Computed values

VW2Ge2Si4 (Fmmm) by PET-MAD-S 1.6 (machine-learned potential) -> frequency of the lowest Γ-point optical mode (negative values denote imaginary frequencies) 132.6 1/cm
NbVO$_{4}$ (No. 113) by SevenNet-l3i5 (machine-learned potential) -> frequency of the lowest Γ-point optical mode (negative values denote imaginary frequencies) 74.48 1/cm
WHfO$_{4}$ (No. 4) by SevenNet-0 (machine-learned potential) -> frequency of the lowest Γ-point optical mode (negative values denote imaginary frequencies) 81.68 1/cm
Ni$_{2}$GeSi (No. 4) by PET-OMat-S (machine-learned potential) -> frequency of the lowest Γ-point optical mode (negative values denote imaginary frequencies) 88.35 1/cm
Al$_{2}$Sc$_{3}$N$_{5}$ (No. 12) by GGA-PBEsol -> frequency of the lowest Γ-point optical mode (negative values denote imaginary frequencies) 159.4 1/cm
Pt$_{2}$FeMo (No. 123) by GGA-PBEsol -> frequency of the lowest Γ-point optical mode (negative values denote imaginary frequencies) 92.85 1/cm
ZnCdMgTe$_{3}$ (No. 156) by GGA-PBE -> frequency of the lowest Γ-point optical mode (negative values denote imaginary frequencies) 31.69 1/cm
ZnHgSeTe (No. 160) by GGA-PBE -> frequency of the lowest Γ-point optical mode (negative values denote imaginary frequencies) 27.42 1/cm
Ga$_{5}$As$_{4}$Sb (No. 8) by PET-OMAD-S+D3(BJ) (machine-learned potential) -> frequency of the lowest Γ-point optical mode (negative values denote imaginary frequencies) 54.22 1/cm
lithium indium ditelluride (No. 156) by PET-OMat-S+D3(BJ) (machine-learned potential) -> frequency of the lowest Γ-point optical mode (negative values denote imaginary frequencies) 24.30 1/cm
Co$_{2}$Fe$_{2}$Mn (No. 71) by PET-OMat-S (machine-learned potential) -> frequency of the lowest Γ-point optical mode (negative values denote imaginary frequencies) 102.1 1/cm
MoWTa$_{2}$ (No. 71) by SevenNet-0 (machine-learned potential) -> frequency of the lowest Γ-point optical mode (negative values denote imaginary frequencies) 73.42 1/cm
Cu$_{3}$Fe (No. 123) by EAM (force field) -> frequency of the lowest Γ-point optical mode (negative values denote imaginary frequencies) 117.7 1/cm
VNb$_{2}$Si$_{6}$ (No. 21) by GGA-PBEsol -> frequency of the lowest Γ-point optical mode (negative values denote imaginary frequencies) 145.9 1/cm
Mo$_{3}$SSe$_{3}$Te$_{2}$ (No. 8) by MACE-MPA-0+D3(BJ) (machine-learned potential) -> frequency of the lowest Γ-point optical mode (negative values denote imaginary frequencies) 70.38 1/cm
Hf2TiCN2 (P3m1) by SevenNet-0 (machine-learned potential) -> frequency of the lowest Γ-point optical mode (negative values denote imaginary frequencies) 81.10 1/cm